{"compound": "the reaction Ni(tmeda)Cl2* → Ni(tmeda)Cl* + Cl* on Ni/Si-terminated NiSi(010) (axes b < a < c)", "system": "tmeda: tetramethylethylenediamine", "method": "rev-vdW-DF2", "remark": "the barrier may be too low, as DFT didn't follow the whole path; it probably has a faster way to split", "Ni-Cl distance in the transition state (breaking bond) [Å]": 2.60, "magnitude of the transition state's imaginary frequency (rigid slab) [cm-1]": 69, "net Bader charge on the adsorbate in the transition state [e]": -0.55, "zero-point correction to the forward barrier [eV]": -0.02}